| compound | space group | method | result |
|---|---|---|---|
| tetragonal Al2Ir2CoMnHf2 | P-4m2, tetragonal | DFT-r2SCAN | principal EFG component Vzz at the Co site 0.20 ×10²¹ V/m²; modulus of the cobalt nuclear quadrupole coupling e²Qq/h 2.07 MHz; highest NQR transition frequency for Co 0.444 MHz |
| trigonal RhHgAgF6 | P-31c, trigonal | DFT-r2SCAN | principal EFG component Vzz at the Hg site 17.2 ×10²¹ V/m²; electric field gradient asymmetry η at the mercury nucleus 0.00; modulus of the mercury nuclear quadrupole coupling e²Qq/h 161 MHz; highest NQR transition frequency for Hg 80.4 MHz |
| hexagonal Sn3Pt2NiSc3 | P-62m, hexagonal | DFT-r2SCAN | principal EFG component Vzz at the Pt site 20.8 ×10²¹ V/m²; electric field gradient asymmetry η at the platinum nucleus 0.00 |
| AuGeTe3 | C2/m | r²SCAN+rVV10 | principal EFG component Vzz at the Au site 19.7 ×10²¹ V/m²; electric field gradient asymmetry η at the gold nucleus 0.49; modulus of the gold nuclear quadrupole coupling e²Qq/h 260 MHz; highest NQR transition frequency for Au 135 MHz; electric field gradient asymmetry η at the germanium nucleus 0.01 |
| monoclinic GaAu2Cu6 | C2/m, monoclinic | DFT-r2SCAN | principal EFG component Vzz at the Au site -15.0 ×10²¹ V/m²; electric field gradient asymmetry η at the gold nucleus 0.48; modulus of the gold nuclear quadrupole coupling e²Qq/h 198 MHz; highest NQR transition frequency for Au 103 MHz |
| Zr3Pt2CuAl3 | P-62m | DFT-r2SCAN | principal EFG component Vzz at the Pt site 17.8 ×10²¹ V/m²; electric field gradient asymmetry η at the platinum nucleus 0.00 |
| tetragonal ordered Ba3In0.5Al0.5 | I4/mmm, tetragonal | DFT-r2SCAN | principal EFG component Vzz at the In site -3.21 ×10²¹ V/m²; electric field gradient asymmetry η at the indium nucleus 0.08; modulus of the indium nuclear quadrupole coupling e²Qq/h 59.9 MHz; highest NQR transition frequency for In 9.98 MHz; principal EFG component Vzz at the Al site -0.70 ×10²¹ V/m²; electric field gradient asymmetry η at the aluminum nucleus 0.12 |
| monoclinic Ir2La2Si | C2/c, monoclinic | DFT-r2SCAN | principal EFG component Vzz at the Ir site 44.1 ×10²¹ V/m²; electric field gradient asymmetry η at the iridium nucleus 0.41 |
| rhombohedral CdHgTeSe | R3m, rhombohedral | r²SCAN+rVV10 | principal EFG component Vzz at the Hg site -0.09 ×10²¹ V/m²; electric field gradient asymmetry η at the mercury nucleus 0.00; modulus of the mercury nuclear quadrupole coupling e²Qq/h 0.880 MHz; highest NQR transition frequency for Hg 0.440 MHz |
| tetragonal Ir2Y5Sb | I4/mcm, tetragonal | DFT-r2SCAN | principal EFG component Vzz at the Ir site -9.88 ×10²¹ V/m²; electric field gradient asymmetry η at the iridium nucleus 0.80; modulus of the iridium nuclear quadrupole coupling e²Qq/h 195 MHz; highest NQR transition frequency for Ir 107 MHz |
| LaRu2IrB2 | Cmmm | DFT-r2SCAN | principal EFG component Vzz at the Ir site -20.1 ×10²¹ V/m²; electric field gradient asymmetry η at the iridium nucleus 0.01 |
| tetragonal AuAc2O2 | I4/mmm, tetragonal | DFT-r2SCAN | principal EFG component Vzz at the Au site 30.5 ×10²¹ V/m²; electric field gradient asymmetry η at the gold nucleus 0.00; modulus of the gold nuclear quadrupole coupling e²Qq/h 403 MHz; highest NQR transition frequency for Au 202 MHz |
| cubic CdIrGd4 | F-43m, cubic | DFT-r2SCAN | principal EFG component Vzz at the Ir site 26.8 ×10²¹ V/m²; electric field gradient asymmetry η at the iridium nucleus 0.14; modulus of the iridium nuclear quadrupole coupling e²Qq/h 528 MHz; highest NQR transition frequency for Ir 265 MHz |
| CaPtInGa | Cmc21 | DFT-r2SCAN | principal EFG component Vzz at the Pt site 11.0 ×10²¹ V/m²; electric field gradient asymmetry η at the platinum nucleus 0.88 |
| La4IrSe2S | P2/m | r²SCAN+rVV10 | principal EFG component Vzz at the Ir site -45.4 ×10²¹ V/m²; electric field gradient asymmetry η at the iridium nucleus 0.16; modulus of the iridium nuclear quadrupole coupling e²Qq/h 895 MHz; highest NQR transition frequency for Ir 449 MHz |
| tetragonal PtRhMnHf | I-4m2, tetragonal | DFT-r2SCAN | principal EFG component Vzz at the Hf site 4.88 ×10²¹ V/m²; modulus of the hafnium nuclear quadrupole coupling e²Qq/h 398 MHz; highest NQR transition frequency for Hf 85.2 MHz |